DFT results

Formula & Symmetry & Case & Method & Result & observed \\
\hline
zinc-blende ZnS & F-43m & biaxially strained by -0.8% in the (001) plane & PBEsol on HSE06 bands + spin-orbit coupling & directionally averaged electron mobility at room temperature 466.6 cm²/(V s); mean mobility of electrons parallel to the strained plane at room temperature 463.8 cm²/(V s); electron mobility μ_e normal to the strain plane at room temperature 472.4 cm²/(V s); hole mobility μ_h at room temperature (averaged over directions) 53.52 cm²/(V s); in-plane averaged hole mobility μ_h (strained plane, T = 300 K) 55.19 cm²/(V s); p-type carrier mobility at room temperature, perpendicular to the plane of applied strain 50.18 cm²/(V s) & unstrained ZnS (zincblende, F-43m): electron mobility = 165 cm²/(V s) (300 K, intrinsic); unstrained ZnS (β, zincblende, F-43m): hole mobility = 10 cm²/(V s) \\
wurtzite AlSb & P63mc & - & LAK & conduction-band effective mass 0.17 mₑ & AlSb (F-43m): electron mass = 0.3 m_e (optical) \\